Computed values

With HSE06-D3(BJ)//r2SCAN+rVV10, we obtain for the ligand transfer F* + Al(CH3)3 → CH3* + AlF(CH3)2, which hands CH3 to a top Al atom (originally bonded to 5 F) on AlF$_3$ in the amorphous phase (1.39 nm² surface cell) (remark: not checked against measurements; one site of one small amorphous model) an E(most strongly bound state found) − E(separated reactants) of -2.45 eV and a ΔE$_{rxn}$ from the most strongly bound state found to the separated products of 2.21 eV.